DFT results

| formula | symmetry | method | calculated energy band gap [eV] |
|---|---|---|---|
| ordered ZnS0.5Se0.5 | F-43m | PBEsol | 1.28 |